Computed values

Hf2CaSrO6 [No. 148]
functional: r²SCAN
calculated bandgap energy: 5.45 eV

ZnSiS3 [No. 2]
functional: HSE
net magnetization: 0.00 μB/atom

TcMo8S15 [No. 156]
functional: r2SCAN+rVV10
G: 34 GPa
modulus of elasticity in tension: 87 GPa

(101)-oriented NiScSi surface [No. 62]
functional: RPBE
remark: on (101), next to Ni, Sc and Si
DFT-RPBE energy of side-by-side N2 dissociation products: -1.01 eV

V5Ag8Na2Rb3Cs2O20 [No. 5]
functional: r2SCAN+rVV10
D_calc: 5.27 g/cm³
energy above the convex hull of competing phases: 26 meV per atom
atomization energy per atom: 4.62 eV atom⁻¹

Os3Ce2Li [No. 12]
functional: r²SCAN
remark: the magnetic order is undecided
largest atomic magnetic moment: 0.58 μB
μ_0M_s: 0.11 T
magnitude of the spin polarization at the Fermi level: 49 %

(100)-oriented TaCe6N8 surface [No. 225]
functional: r²SCAN
surface energy σ: 0.77 J/m²

CoZnS2 [No. 122]
functional: HSE
calculated bandgap energy: 3.22 eV

(001)-oriented Mg2OSe surface [No. 59]
functional: r²SCAN
surface energy σ: 0.47 J/m²

In2Sc4O [No. 139]
functional: r²SCAN
E_form: -1.26 eV atom⁻¹

BePbAg2S4 [No. 82]
functional: r2SCAN+rVV10
net magnetization: 0.00 μB/atom

Mn5Si2 [No. 92]
functional: r²SCAN
remark: the magnetic order is undecided
net magnetization: 0.14 μB/atom